First-principles data

Formula	Functional	Remark	p-type Schottky barrier height [eV]
largely disordered LuPt on amorphous Al2O3	r2SCAN with HSE06 band edges	a learned potential made the glass; doubtful	4.963
a-ZrO<sub>2</sub>/crystalline NbTiC<sub>2</sub> interface, interfacial oxygen 7 nm⁻²	r2SCAN with HSE06 band edges	a learned potential made the glass; doubtful	3.984